Computed values

According to r²SCAN+rVV10, AlMe3 adsorbed on TiN(111), with a full layer of F in the places of the next N (molecular adsorption, coverage 1.08 nm⁻²) (remark: an idealized termination) has a shortest Al-F bond length between adsorbate and surface of 2.26 angstrom.

According to r²SCAN+rVV10, Me2AlCl on silicon(100)-(2×1) with one F atom on each dimer atom (molecular adsorption, coverage 0.85 nm⁻²) (remark: at best metastable, as a reacted form is lower in r2SCAN+rVV10) has a shortest Al-F bond length between adsorbate and surface of 1.96 angstrom and a largest Al-Cl bond length change, adsorbed minus free molecule of 0.090 angstrom.